- AlN(10-10), with one NH2 on each top Al and one H on each top N, band of the antisymmetric C-H stretch of CH3 bonded to Si (6 modes per cell) at the reacting site after the step N-H* + SiMe3(NMe2) → N-SiMe3* + HNMe2, 0.9 nm² cell: DFT (PBEsol) (remark: the product may have lower forms) average bond length for the stretching mode 1.104 Å
- SiO2(101) (α-cristobalite, 4.9 single silanols/nm²), band of the Si-O stretch of OH bonded to Hf and Si (mixed with the motion of the slab's own bonds; one mode per cell) at the reacting site before the step Hf-O-H* + HfCl4 → Hf-O-HfCl3* + HCl (earlier: HfCl4 binds at O-H and loses Cl as HCl, then H2O replaces the grafted group's Cl with OH, releasing HCl (three times)), 1.6 nm² cell: DFT (PBEsol) average bond length for the stretching mode 1.679 Å
- hydroxylated α-Al2O3(0001) slab bearing 15.3 bridging OH per square nanometer of surface, band of the O-H stretch of OH bonded to two Al (the higher in wavenumber of 2 such; 3 modes per cell) at the reacting site before the step O-H* + SiCl4 → O-SiCl3* + HCl, 1.4 nm² cell: r2SCAN+rVV10 average bond length for the stretching mode 0.957 Å, Cartesian interatomic force constant along the bond 51.1 eV/Å²
- hydroxylated (-111) face of monoclinic-phase HfO2 with singly coordinated OH at 2.3 nm⁻² and bridging OH at 2.3 nm⁻², band of the O-C stretch of CH3 bonded to O (the lower in wavenumber of 2 such; 2 modes per cell) at the reacting site after the step O-H* + Hf(OMe)4 → O-Hf(OMe)3* + MeOH, 1.3 nm² cell: DFT (PBEsol) (remark: the product may have lower forms) average bond length for the stretching mode 1.427 Å